triclinic HgMg2Zn2STe4 in P1, triclinic by LAK => computed band gap 1.70 eV
ZrTiPd2Si2 in R3m by r2SCAN => computed band gap 0.86 eV
tetragonal Nb7Cr in I4/mmm, tetragonal by LDA (VWN) => computed band gap 0.00 eV
rhombohedral SrSc2FeO6 in R-3, rhombohedral by HSEsol => computed band gap 2.89 eV